hexagonal La2Pd2SiAs (P-6m2) by PBEsol (remark: without LO-TO splitting) -> maximum zone-center phonon frequency (no LO-TO splitting) 292 cm⁻¹
tetragonal PtAg3 (I4/mmm) by EAM (force field) (remark: without LO-TO splitting) -> maximum zone-center phonon frequency (no LO-TO splitting) 196 cm⁻¹
monoclinic Sn5GeSe6 (C2/m) by PBEsol (remark: without LO-TO splitting) -> maximum zone-center phonon frequency (no LO-TO splitting) 145 cm⁻¹
MgHg2S3 (Cmc21) by SevenNet-0 (machine-learned potential) (remark: without LO-TO splitting) -> maximum zone-center phonon frequency (no LO-TO splitting) 312 cm⁻¹